C6Br6 [P21/c], -0.75% biaxial strain in the (100) plane | r2SCAN+D3(BJ) | hole effective mass (harmonic mean over directions) 2.086 mₑ | strain energy per atom 0.196 meV per atom | average in-plane stress (tensile positive) -0.172 GPa
BiCsCl6 [R-3m] | r²SCAN (remark: doubtful) | hole effective mass (harmonic mean over directions) 1.807 mₑ
Ga2InTeSe2, two-dimensional structure, uniaxially strained in-plane by +3%, normal to a shortest lattice vector, remaining dimensions unchanged | r²SCAN | hole effective mass (harmonic mean over directions) 0.267 mₑ | strain energy per atom 5.529 meV per atom | 2D uniaxial stress σ (positive in tension) 1.789 N/m
CrGe2 [P6_222] | TASK | hole effective mass (harmonic mean over directions) 1.332 mₑ
PtHf3Se8 [P1], P1 site ordering | BEEF-vdW (remark: doubtful: the gap is so narrow that the bands may be inverted) | hole effective mass (harmonic mean over directions) 0.439 mₑ
ordered Zn0.5Mg0.5S0.25Se0.75 [P3m1] | GGA-PBEsol | hole effective mass (harmonic mean over directions) 0.373 mₑ
InGa7Se7S [P3m1], at 4.5 GPa | PBEsol+D3 | hole effective mass (harmonic mean over directions) 0.213 mₑ
AuAg2K3As2 [P1] | r²SCAN | hole effective mass (harmonic mean over directions) 0.502 mₑ | configurational energy (C2/m ordering taken as zero) 1.588 meV per atom